crystal, symmetry, case, method, remark, result
Ni6SiGe, #123, uniaxial strain ε = +1% along [100], OFR2, -, total energy per atom referenced to zero strain 0.578 meV atom⁻¹; σ_uniaxial (tensile > 0) 2.324 GPa
Bi2S2Te, #71, -, rSCAN, doubtful: it includes the strain energy of another functional's geometry, enthalpy of formation -0.29 eV per atom
AuLi8, #139, -, r2SCAN meta-GGA, -, DOS within ~0.2 eV of EF 0.373 states/eV per atom
Mg5CoNi2O8, #123, -, HSE06 hybrid DFT, not the ground state, calculated band-gap energy 2.62 eV
ScBiO3, #9, -, DFT (PBEsol), -, electron effective mass m* 0.51 m_0
Al5PSb4, #160, -, DFT (PBEsol), doubtful: the gap is so narrow that the bands may be inverted, harmonic mean of the directional hole effective masses 0.192 m_0
anti-rutile Ti2N, -, "(100) biaxial strain, ε = +1.2%", DFT (PBEsol), -, DOS within ~0.2 eV of EF 0.487 states/eV per atom; total energy per atom referenced to zero strain 3.890 meV atom⁻¹; mean biaxial stress (tension positive) 4.317 GPa
Hf6NO, #147, -, HSE06 hybrid DFT, -, DOS within ~0.4 eV of EF 0.350 states/eV per atom
GaSH, #38, -, HSE06+D3, -, calculated minimum direct band gap 4.098 eV
SnPb3O6, #146, -, DFT-LDA, doubtful: it includes the strain energy of another functional's geometry, enthalpy of formation -1.46 eV per atom
C14H4Se12, #4, at the lattice parameters of C14H4S12, HSE06+D3, -, average nearest-neighbor distance ⟨dNN⟩ 1.486 Å; average Se-site bond length (2 nearest neighbors) 1.887 Å
Ag2In2STe3, #5, under an applied pressure of 6 GPa, HSE06 hybrid DFT, -, longest Ag–X distance (X = first-shell neighbor) 2.845 Å; volumetric strain -12.43 %